DFT results

[HSE06] orthorhombic PbBiO2I (Cmcm): calculated lowest direct bandgap = 3.39 eV, density ρ = 8.36 g/cm3, formation energy with respect to competing phases = -44 meV/atom